When an ordered monolayer of the phosphonic acid C12H11O3P (R-PO(OH)2 → RPO3H* + H*, R = biphenyl-4-yl, H* on a surface anion) on bare m-HfO$_{2}$($\bar{1}$11) surface is calculated with optB88-vdW on rev-vdW-DF2 geometries (remark: not checked against measurements; a small difference, which magnifies errors; at one density or more, a proton has passed between the heads, so the equation gives their average form), the differential reaction energy per molecule from 2.29 to 4.58 molecules/nm² (negative = favorable) is -2.8 eV. When an ordered monolayer of the phosphonic acid C11H23O3P (R-PO(OH)2 → RPO3H* + H*, R = undec-10-enyl, H* on a surface anion) on bare α-Al2O3(0001) is calculated with rev-vdW-DF2 (remark: not checked against measurements; a small difference, which magnifies errors; at one density or more, protons moved, so the layer isn't quite the equation's product; at one density or more, includes a rearrangement of the surface), the differential reaction energy per molecule from 2.56 to 3.41 molecules/nm² (negative = favorable) is -2.3 eV and the differential reaction energy per molecule from 3.41 to 5.11 molecules/nm² (negative = favorable) is -3.9 eV. We ran r2SCAN+rVV10 on rev-vdW-DF2 geometries on an ordered monolayer of the alkene C8H8 (Si-H* + R-CH=CH2 → Si-CH2CH2R*, R = phenyl) on Si(111), with one H on each top Si atom (remark: not checked against measurements; a small difference, which magnifies errors) and found that its differential reaction energy per molecule from 3.13 to 3.91 molecules/nm² (negative = favorable) is -2.2 eV and its differential reaction energy per molecule from 3.91 to 5.21 molecules/nm² (negative = favorable) is -0.8 eV. When an inhibitor layer of (dimethylamino)dimethyl(3,3,3-trifluoropropyl)silane (bound by SiMe2(C2H4CF3)(NMe2) + H* → SiC5H10F3* + C2H7N) on amorphous SiO$_{2}$ surface bearing 4.1 OH groups per nm² (1.45 nm² cell) is calculated with ωB97M-V//r2SCAN+rVV10 (remark: r2SCAN+rVV10 missed its lab check on layers' densities and losses; one patch of a glass that a learned potential made; the slab has a lower form), the differential reaction energy per molecule between coverages of 0 and 0.7 nm⁻² is -1.24 eV, the differential reaction energy per molecule between coverages of 0.7 and 1.4 nm⁻² is -1.24 eV, the differential reaction energy per molecule between coverages of 1.4 and 2.1 nm⁻² is -1.09 eV and the differential reaction energy per molecule between coverages of 2.1 and 2.8 nm⁻² is -0.73 eV.